{"formula": "hexagonal MgSe", "sg": "P63/mmc", "xc": "r2SCAN+rVV10", "ΔHf [eV atom⁻¹]": -1.5, "experiment": "MgSe (phase not stated): formation enthalpy = -65.2 kcal/mol (298 K)"}
{"formula": "hexagonal BaNi3Ge2", "sg": "P63/mmc", "xc": "DFT (r2SCAN)", "ΔHf [eV atom⁻¹]": -0.4}
{"formula": "orthorhombic WRhPd", "sg": "Imm2", "xc": "DFT (r2SCAN)", "ΔHf [eV atom⁻¹]": -0.1}
{"formula": "Nb3WTe6Se2", "sg": "Imm2", "xc": "vdW-DF3-opt2", "ΔHf [eV atom⁻¹]": -0.4}
{"formula": "Zr3Te2", "sg": "I4/mmm", "xc": "r2SCAN+D4", "ΔHf [eV atom⁻¹]": -0.8}
{"formula": "cubic BeTe", "sg": "F-43m", "xc": "hybrid DFT (HSE06)", "ΔHf [eV atom⁻¹]": -0.5}
{"formula": "cubic Ni2TeS3", "sg": "P4332", "xc": "r2SCAN+rVV10", "ΔHf [eV atom⁻¹]": -0.3}
{"formula": "hexagonal Hf2CPo", "sg": "P63/mmc", "xc": "DFT (r2SCAN)", "ΔHf [eV atom⁻¹]": -0.7}
{"formula": "tetragonal Cu6AgAu6", "sg": "I4/mmm", "xc": "DFT (r2SCAN)", "ΔHf [eV atom⁻¹]": 0.0}
{"formula": "monoclinic Ba3LaZr2Ti2N8", "sg": "C2/m", "xc": "r2SCAN+rVV10", "ΔHf [eV atom⁻¹]": -1.6}
{"formula": "MgPdSn", "sg": "Pnma", "xc": "DFT (r2SCAN)", "ΔHf [eV atom⁻¹]": -0.5}
{"formula": "AlTaO4", "sg": "Pbcn", "xc": "hybrid DFT (HSE06)", "ΔHf [eV atom⁻¹]": -3.0}
{"formula": "BeSiS3", "sg": "Cmc21", "xc": "HSE06+D3", "ΔHf [eV atom⁻¹]": -0.8}
{"formula": "SiAs5", "sg": "P2/m", "xc": "r2SCAN+rVV10", "ΔHf [eV atom⁻¹]": 0.0}
{"formula": "monoclinic GaAl4As5", "sg": "P21", "xc": "hybrid DFT (HSE06)", "ΔHf [eV atom⁻¹]": -0.6}
{"formula": "monoclinic BaYAlTiO6", "sg": "Cm", "xc": "HSEsol", "ΔHf [eV atom⁻¹]": -3.4}
{"formula": "hexagonal Sc2TiB4S", "sg": "P-6m2", "xc": "DFT (r2SCAN)", "ΔHf [eV atom⁻¹]": -1.2}
{"formula": "GeSb2Te", "sg": "R3m", "xc": "r2SCAN+rVV10", "ΔHf [eV atom⁻¹]": 0.0}
{"formula": "tetragonal FeCo4Ni3", "sg": "I4/mmm", "xc": "DFT (r2SCAN)", "ΔHf [eV atom⁻¹]": 0.0}
{"formula": "orthorhombic Ba4Y3AgAl4O15", "sg": "Cmc21", "xc": "DFT (r2SCAN)", "ΔHf [eV atom⁻¹]": -3.2}
{"formula": "orthorhombic MoS4", "sg": "Cccm", "xc": "r2SCAN+rVV10", "ΔHf [eV atom⁻¹]": -0.3}
{"formula": "rhombohedral Tb4ZrAl15", "sg": "R-3m", "xc": "DFT (r2SCAN)", "ΔHf [eV atom⁻¹]": -0.5}
{"formula": "monoclinic Sc4TiTaMo4C10", "sg": "P2/m", "xc": "DFT (r2SCAN)", "ΔHf [eV atom⁻¹]": -0.6}
{"formula": "Cu2ZnO3", "sg": "I-4m2", "xc": "r2SCAN+U", "ΔHf [eV atom⁻¹]": -1.1}